bare Pt(111), one impact of a neutral 6.8 eV Xe atom, incident at 45° from the normal, on a line that passes 1.63 Å from Pt at the top and 1.95 Å from Pt at the top, slab at 0 K by r2SCAN molecular dynamics (remark: not checked against measurements; one trajectory, not a mean) → final kinetic energy of the scattered Xe atom 3.76 eV, energy ratio E1/E0 of the scattered Xe projectile 55.3 %, Xe reflection angle (from the surface normal) 53 deg, scattering angle of reflected Xe relative to the incident direction 82 deg